Calculated properties

With HSE06, we obtain for the (Si_Hf–Ti_Hf) defect complex in monoclinic hafnium oxide (global-minimum configuration found for each charge state) (remark: the supercell may bias an open shell's anisotropy; not checked against measurements) a ΔE^f (q = -1, E_F = E_v, hydrostatic, ΔV/V_0 = -1.5%) of -4 meV, a ΔE^f (q = -1, E_F = E_v, hydrostatic, ΔV/V_0 = +1.5%) of 11 meV, a change in defect formation energy at -2% biaxial strain in the (001) plane for charge state -1, with the Fermi level at the VBM of -374 meV, a change in defect formation energy at +2% biaxial strain in the (001) plane for charge state -1, with the Fermi level at the VBM of 174 meV, a formation energy change ΔE_form at the VBM for defect charge -1 (uniaxial stress ∥ [100], -1% strain) of -10 meV and a formation energy change ΔE_form at the VBM for defect charge -1 (uniaxial stress ∥ [100], +1% strain) of 11 meV.
Calculations on the (Ga_Al–Hf_Al) defect complex in theta-alumina (global-minimum configuration found for each charge state) with HSE06 (remark: not checked against measurements) yield a ΔE^f (q = -1, E_F = E_v, hydrostatic, ΔV/V_0 = -1.5%) of 262 meV, a ΔE^f (q = -1, E_F = E_v, hydrostatic, ΔV/V_0 = +1.5%) of -257 meV, a change in defect formation energy at -2% biaxial strain in the (001) plane for charge state -1, with the Fermi level at the VBM of 420 meV, a formation energy change ΔE_form at the VBM for defect charge -1 (uniaxial stress ∥ [100], -1% strain) of 27 meV and a formation energy change ΔE_form at the VBM for defect charge -1 (uniaxial stress ∥ [100], +1% strain) of -22 meV.